We ran HSE06 ΔSCF on r2SCAN+rVV10 geometries on a Si atom (in H2ISi; bonded to 2 H and I, and to O of the surface) of the adsorbed product of the step O-H* + SiH2I2 → O-SiH2I* + HI on OH-terminated α-cristobalite SiO2(101) bearing 4.9 single Si–OH groups per square nanometer (adsorbed at an areal density of 0.61/nm²) (remark: its lab check passed, but had no case like this; the product may have lower forms) and found that its core-level Si 2p3/2 binding energy (from the vacuum level of the adsorbate-free surface, calibrated to one measured line) is 107.89 eV and its core-level Si 2p3/2 binding-energy shift (relative to the substrate's own line) is -0.80 eV.
When a surface Si atom (bonded to H and Si, and to 2 F of the adsorbate; 0.8 Å above the adsorbate-free surface's top heavy atom) beside reacted ClF3 (split into Cl (on Si) and 3 × F (on Si)) on H-terminated Si(100)-(2×1) (one H per dimer atom) (adsorbed at an areal density of 0.85/nm²) is calculated with PBEsol ΔSCF on r2SCAN+rVV10 geometries (remark: other products may be lower), the core-level Si 2p3/2 binding energy (from the vacuum level of the adsorbate-free surface, calibrated to one measured line) is 106.26 eV and the core-level Si 2p3/2 binding-energy shift (relative to the substrate's own line) is 2.27 eV.
We ran r2SCAN ΔSCF on r2SCAN+rVV10 geometries on a Si atom (in C6H18N3Si; bonded to 3 N, and to Co of the surface) of reacted SiH(NMe2)3 (split into C6H18N3Si (on Co and Si) and H (on Co)) on CoSi2(111) without adsorbates, its outer trilayer consisting of one Co plane between two Si planes (adsorbed at an areal density of 0.91/nm²) (remark: its lab check passed, but had no case like this; other products may be lower) and found that its core-level Si 2p3/2 binding energy (from the Fermi level, calibrated to one measured line) is 101.35 eV, its core-level Si 2p3/2 binding-energy shift (relative to the substrate's own line) is 1.96 eV, its initial-state part of the Si 2p3/2 shift (relative to the substrate's own line) is 1.23 eV and its final-state (screening) part of the Si 2p3/2 shift (relative to the substrate's own line) is 0.73 eV.
We ran r2SCAN ΔSCF on r2SCAN+rVV10 geometries on a surface Si atom (bonded to 3 N, and to O of the adsorbate; 0.1 Å below the adsorbate-free surface's top heavy atom) beside reacted MeOH (split into CH3O (on Si) and H (on N)) on clean β-Si3N4(0001) surface (adsorbed at an areal density of 0.67/nm²) (remark: its lab check passed, but had no case like this; the surface is metastable, as it has a lower form; other products may be lower) and found that its core-level Si 2p3/2 binding energy (from the vacuum level of the adsorbate-free surface, calibrated to one measured line) is 107.30 eV, its core-level Si 2p3/2 binding-energy shift (relative to the substrate's own line) is 0.49 eV, its initial-state part of the Si 2p3/2 shift (relative to the substrate's own line) is 0.18 eV and its final-state (screening) part of the Si 2p3/2 shift (relative to the substrate's own line) is 0.31 eV.